Formula & Symmetry & System & Theory & Remark & Result \\
\hline
Ta adatom on Zr(0001) & - & - & transition-state theory on r2SCAN+rVV10 with PBEsol's prefactor & this method missed its lab check on barriers; the slab's magnetism may be an artefact; the prefactor is assumed, and may be tenfold off & rate per path of exchange with a surface atom (25 °C) 0.013 s⁻¹; rate per path of exchange with a surface atom (100 °C) 8.3 s⁻¹; rate per path of exchange with a surface atom (250 °C) 13000 s⁻¹; rate per path of exchange with a surface atom (400 °C) 790000 s⁻¹ \\
rhodium at the coincidence-lattice interface of copper (111) with the nitrogen-terminated (111) face of TiN & - & one solute atom per 0.66 nm², matched at 4:3 surface cells, rotated by 30°, TiN strained by -2.4% and -2.4% & RPBE & the same calculation in r2SCAN missed its lab check; an idealized interface, with no sites tried inside the TiN & Rice-Wang change in the work of separation per solute atom (negative if embrittling) (solute on the Cu fracture surface) 0.09 eV \\
monoclinic HfO2 & P21/c & S on O's site next to interstitial H, on the O site with 3 Hf neighbours at a mean 2.08 Å, net spin 1 μB at charge 0 and 0 μB at charge -1 & HISS & one charge is never the lowest (negative U); the host also self-traps holes; such barriers missed their lab check, and real ones can be far lower & Marcus capture barrier (hole capture at charge -1) 0.28 eV \\
tetragonal (P42/nmc) ZrO2 with Na on 6.25% of the cation sites and compensating vacancies on 4.69% of the O sites & - & stress-free, one quasi-random Zr30Na2O61 cell & r2SCAN+rVV10 & not checked against measurements & shortest edge of the pseudocubic cell 5.096 Å; middle edge of the pseudocubic cell 5.097 Å; longest edge of the pseudocubic cell 5.152 Å \\
cubic yttrium oxide & Ia$\bar{3}$, No. 206 & complex of a germanium atom occupying an yttrium lattice site and hydrogen at an interstitial site, charge 0, C1 symmetry, local vibrational mode: the 2nd highest of 3, a bend or wag of H across its bond to O & r²SCAN & - & harmonic wavenumber 894 cm-1; harmonic wavenumber (D in place of the defect's H) 652 cm-1; harmonic wavenumber (¹⁸O in place of ¹⁶O at an O 1.00 Å from the defect's H) 892 cm-1 \\
ordered Mg$_{0.5}$Zn$_{0.5}$Se & P$\bar{4}$m2, No. 115 & erbium atom occupying a magnesium lattice site, an ordered alloy & HSE06 & this method missed its lab check & highest stable charge 1 e; lowest stable charge 0.00 e \\
the aqueous cleavage of the Si-O bond of Si(OH)2F-OSi(OH)3 (a cluster model of SiO2) by water (helped by HF) & - & 3 further explicit waters, etchant at 1 mol/L, associative path & ωB97M-V/C-PCM//B3LYP-D4 & this method missed its lab check & Gibbs energy of the first transition state relative to the separated reactants (Si-O forms and H transfer, 25 °C) 73.3 kJ/mol; Gibbs energy of the first intermediate relative to the separated reactants (adduct, 25 °C) 48.3 kJ/mol; Gibbs energy of the second transition state relative to the separated reactants (H transfer, 25 °C) 63.1 kJ/mol; Gibbs energy of the second intermediate relative to the separated reactants (adduct, 25 °C) 57.0 kJ/mol; Gibbs energy of the third transition state relative to the separated reactants (Si-O breaks, 25 °C) 62.8 kJ/mol \\
InP (indium phosphide) & F$\bar{4}$3m, No. 216 & Mn_In at the In core of the 90° Shockley partial dislocation, Burgers vector 1/6⟨112⟩, line along ⟨110⟩, glide plane (111), core structure: glide set, with the double-period reconstruction, one defect per 16.7 Å of line & r²SCAN & - & distance from Mn to its nearest atom (at the core, charge +1) 2.38 Å; Löwdin charge of Mn (at the core, charge +1) 1.08 e; Hirshfeld moment of Mn (at the core, charge +1) 4.45 μB; distance of its best site from the core's centre (charge +1) 3.9 Å; excess Voronoi volume of its best site in the clean core (charge +1) 7.6 % \\
h-boron nitride & P6$_{3}$/mmc, No. 194 & complex of antisite boron on the nitrogen sublattice and antisite boron on the nitrogen sublattice, at the measured lattice, charge -1, spin 1/2, about Cs symmetry, nucleus: B with 1 N at 1.38 Å and 2 B at 1.56 Å, 1.56 Å from the atom with the most spin & HSE06 & in a test radical the isotropic part was over 25% off the all-electron value & isotropic ¹¹B hyperfine coupling a -13.5 MHz; axial ¹¹B hyperfine coupling b (A∥ = a + 2b) 6.59 MHz \\
amorphous InGaZnO4 with 6.9 OH per nm² & - & band of the Si-O stretch of O bonded to Ga and Si (mixed with the Ga-O stretch of O bonded to Ga and Si; one mode per cell) at the reacting site after the step O-H* + SiMe3(NMe2) → O-SiMe3* + HNMe2, 1.2 nm² cell & rev-vdW-DF2 & not checked against measurements; one small patch, and a learned potential made the glass; the product may have lower forms & infrared intensity (per cell, field normal to the surface) 68 km/mol \\
gaseous AlF3(OMe2) & - & name: (dimethyl ether)trifluoroaluminium & G0W0@ωB97X-D3(BJ)//ωB97X-D3(BJ) & not checked against measurements & binding energy of occupied level 14 (counted from the highest, with levels of like energy grouped) 23.3 eV; binding energy of occupied level 15 (counted from the highest, with levels of like energy grouped) 25.4 eV; binding energy of occupied level 16 (counted from the highest, with levels of like energy grouped) 34.8 eV; binding energy of occupied level 17 (counted from the highest, with levels of like energy grouped) 35.5 eV; binding energy of occupied level 18 (counted from the highest, with levels of like energy grouped) 35.6 eV \\
indiffusion of atomic oxygen at the cobalt/silicon-terminated CoSi$_{2}$(110) surface & - & the most weakly bound atom of an adsorbed layer of 4.9 O atoms/nm² (4 per cell), with the others left on the surface, from its most stable site on the surface to that up to 2.15 Å deep & rev-vdW-DF2 + harmonic transition-state theory & not checked against measurements & log10 of the rate constant in s⁻¹ (200 °C) -16.2; log10 of the rate constant in s⁻¹ (300 °C) -11.1; log10 of the rate constant in s⁻¹ (400 °C) -7.5 \\
Pb$_{2}$ZrTiO$_{6}$ (PZT 50/50) & R3m, No. 160 & platinum at an interstitial site, in the growth that favours it most, with chemical potentials relative to the elements of 0 eV for Pt & r2SCAN with HSE06 band edges & a lower state may be missing; an unsure finite-size correction; not checked against measurements & formation energy with Fermi level at valence band top (charge +5) -3.68 eV \\
gaseous Ta(C5H7N2)5 (C5H7N2 has SMILES Cc1cc(C)[n-]n1) & - & from the crystal with space group P21/c, 4 formula units per primitive cell & rev-vdW-DF2 & - & dipole moment 4.19 D; mean Ta-N bond length 2.124 Å \\
Ta on Nb's site in amorphous Ni60Nb40 & - & mean over sites & RPBE on r2SCAN geometries & not checked against measurements; a learned potential made the glass; only 2 sites gave a value & substitution energy (against bulk Ta and bulk Nb) -0.07 eV \\
Hf (hafnium) & P6$_{3}$/mmc, No. 194 & Mn impurity & optB86b-vdW on r2SCAN geometries & the same calculation in r2SCAN missed its lab check & equilibrium activation energy of diffusion as an interstitial, from its most stable site 1.21 eV \\
Al$_{0.67}$Sc$_{0.33}$N in the zinc blende structure with silicon occupying 4.17% of the cation sites and carbon 4.17% of the anion sites & - & stress-free, one quasi-random Al30Sc16Si2C2N46 cell & r2SCAN+rVV10 & - & effective coordination number of N 3.8; mean bond length of N 1.946 Å; effective coordination number of C 3.8; mean bond length of C 1.930 Å \\
bare GaAs(110) surface & - & W atom (in F5W; bonded to 5 F, and to As of the surface) of the adsorbed product of the step WF6 → WF5* + F*, coverage 0.74 per nm² & r2SCAN+rVV10 & the product may have lower forms & shortest bond length W-F 1.83 Å; longest bond length W-F 1.91 Å; bond length W-As (to the surface) 2.52 Å; height above the adsorbate-free surface's top heavy atom 1.7 Å \\
InF$_{3}$ (bulk) & R-3c & etch reaction InF3(s) + 3 CF3COOH(g) → In(CF3COO)3(g) + 3 HF(g) & ωB97M-V//r2SCAN+rVV10 & only r2SCAN+rVV10 has a lab check's verdict & overall reaction energy per atom removed 2.21 eV \\
a-InGaZnO (In:Ga:Zn = 2:1:3) & - & O atom (bonded to 2 Ga and 1 Zn at 1.84 to 1.93 Å), defect-free, quenched sample 3 & r²SCAN & such values missed their lab check; a learned potential made the glass & quadrupole coupling C_Q of ¹⁷O 5.81 MHz; field-gradient asymmetry η 0.42 \\
WSi$_{2}$ (tungsten disilicide) & I4/mmm, No. 139 & sulfur trapped by the silicon vacancy, S next to 5 W and 9 Si, including the vacancy's formation, S taken from S2 gas, removed Si referred to the pure element & r2SCAN+rVV10 on rescaled r2SCAN geometries & not checked against measurements; vacancy energies converge slowly with the cell's size in this crystal & solution energy (without zero-point energy) 1.31 eV; solution energy (with zero-point energy from r2SCAN) 1.34 eV \\
beta-silicon nitride & - & complex of a titanium atom occupying a silicon lattice site and hydrogen at an interstitial site, in its lowest form at each charge & HSE06 & not checked against measurements & change in formation energy at a hydrostatic volume change of -1.5% (charge +1, Fermi level at the valence band top) 212 meV; change in formation energy at a hydrostatic volume change of +1.5% (charge +1, Fermi level at the valence band top) -209 meV; change in formation energy at -2% biaxial strain in the (001) plane (charge +1, Fermi level at the valence band top) 373 meV; change in formation energy at +2% biaxial strain in the (001) plane (charge +1, Fermi level at the valence band top) -444 meV; change in formation energy at -1% strain under uniaxial stress along [100] in the most favourable orientation (charge +1, Fermi level at the valence band top) 42 meV; change in formation energy at +1% strain under uniaxial stress along [100] in the most favourable orientation (charge +1, Fermi level at the valence band top) -90 meV \\
Pt(MeCp)Me3 adsorbed on a free monolayer of WSe2 & - & coverage 0.66 per nm², intact & HSE06-D3//r2SCAN+rVV10 & not checked against measurements & adsorption energy (negative if bound) -0.92 eV \\
rutile germanium dioxide & P4$_{2}$/mnm, No. 136 & niobium atom occupying a germanium lattice site, net spin 0 μB at charge +1 and 1 μB at charge 0 & HSE06 & such barriers missed their lab check, and real ones can be far lower & classical capture barrier from the configuration-coordinate curves (electron capture at charge +1) 0.00 eV; Marcus capture barrier (electron capture at charge +1) 0.00 eV; classical capture barrier from the configuration-coordinate curves (hole capture at charge 0) 1.36 eV; Marcus capture barrier (hole capture at charge 0) 1.32 eV \\
rock-salt magnesium oxide & - & technetium atom occupying a magnesium lattice site, net spin 2 μB at charge +1 and 1 μB at charge 0 & HSE06 & such values missed their lab check & relaxation energy (charge +1, from the geometry of charge 0) 1.19 eV; Huang Rhys factor (charge +1, from the geometry of charge 0) 15; effective phonon energy (charge +1, along the +1/0 configuration coordinate) 77 meV; relaxation energy (charge 0, from the geometry of charge +1) 1.21 eV; Huang Rhys factor (charge 0, from the geometry of charge +1) 15; effective phonon energy (charge 0, along the +1/0 configuration coordinate) 76 meV \\
amorphous In-Ga mixed oxide with a molar In-to-Ga ratio of 3:1 & - & O atom (bonded to 4 In at 2.12 to 2.26 Å), defect-free, quenched sample 8 & HSE06 on r2SCAN geometries & such values missed their lab check; a learned potential made the glass & quadrupole coupling C_Q of ¹⁷O 2.38 MHz \\
CdSe & P63mc & wurtzite structure, in shear on (0001) along [2-1-10], other stresses relaxed & r²SCAN & - & volume change (at 21% shear strain) -2.2 %; volume change (at 24.5% shear strain) -3.0 %; volume change (at 28% shear strain) -4.1 %; volume change (at 31.5% shear strain) -5.3 % \\
one Pb atom on an ideal, vacancy-free InSe ML membrane (freestanding) & - & - & RPBE on r2SCAN+rVV10 geometries & the same calculation in r2SCAN+rVV10 missed its lab check & energy relative to the free atom (at the transition state for passing through) 1.10 eV \\
the first transition state in the aqueous cleavage of the Al-N bond of AlCl2(H2O)-NHAl(OH)2(H2O) (a cluster model of AlN) by H3PO4 & - & 3 further explicit waters, etchant at 1 mol/L, a path on which the metal first binds the new group; at this point: Al-O forms & B3LYP-D4/C-PCM & - & Al-N distance (bond to the leaving group) 1.893 Å; magnitude of the imaginary frequency 97 cm-1; Al-O distance (forming bond) 2.598 Å; angle between the forming bond and the bond to the leaving group 78 degrees \\
freestanding (001)-oriented monoclinic ZrO$_{2}$ (P21/c) thin film with a thickness of 6 cation layers & - & 2×1 cell, bare, doped with 2 Nd for Zr and 1 O vacancy per 54 Å² cell, dopants in the outermost cation layer & one-shot HSE06 on r2SCAN+rVV10 orbitals and geometries & the same calculation in r2SCAN+rVV10 missed its lab check; includes a lasting rearrangement of the host; the doped film is only metastable with the dopants in the middle; includes a rearrangement of a face with the dopants in the middle & segregation energy from the film's middle (negative if favorable) -0.697 eV per Nd \\
MoN (molybdenum mononitride) & Pnma, No. 62 & bromine at an interstitial site, another low site, Br takes a site of N and pushes that atom out, Br next to 6 Mo and 9 N, host N displaced off the lattice sites, 0.12 Å from the nearest ideal N site & r²SCAN & - & vibrational energy ħω of Br in the fixed host (lowest of three modes) 32 meV; vibrational energy ħω of Br in the fixed host (middle of three modes) 36 meV; vibrational energy ħω of Br in the fixed host (highest of three modes) 37 meV \\
zircon (ZrSiO$_{4}$) & - & complex of a phosphorus atom occupying a silicon lattice site and a phosphorus atom occupying a silicon lattice site, in its lowest form at each charge & HSE06 & the pair may not be bound; not checked against measurements & lowest principal value of the elastic dipole (positive if it expands the crystal) (charge +2, Fermi level at the valence band top) -9.9 eV; middle principal value of the elastic dipole (positive if it expands the crystal) (charge +2, Fermi level at the valence band top) -2.3 eV; highest principal value of the elastic dipole (positive if it expands the crystal) (charge +2, Fermi level at the valence band top) -2.1 eV \\